Calculated properties

K2HfSi3O9 [P63/m] by DFT-r2SCAN → electron mass (in the ab plane) 0.50 m_e, electron mass (along c) 0.48 m_e
Ca2VO3 [Immm] by r2SCAN+U → electron mass (along a) 0.97 m_e, electron mass (along c) 1.1 m_e, electron mass (along b) 2.2 m_e
CdGa2Br2Cl6 [P-3] by r2SCAN+rVV10 → electron mass (in the ab plane) 0.51 m_e, electron mass (along c) 0.42 m_e
Cs2MnNp2Se6 [C2/m] by r2SCAN+rVV10 → electron mass (along a) 19 m_e, electron mass (along b) 26 m_e